Simulation summary

Calculations on the band of the antisymmetric C-H stretch of CH3 bonded to Si (6 modes per cell) at the reacting site after the step O-H* + SiMe3(NMe2) → O-SiMe3* + HNMe2 on β-Si3N4(0001) functionalized with OH at 6.0/nm² and NH at 6.0/nm² (1.5 nm² per periodic cell) with rev-vdW-DF2 (remark: the product may have lower forms) yield a mean length of the bonds involved in the stretch of 1.103 angstrom.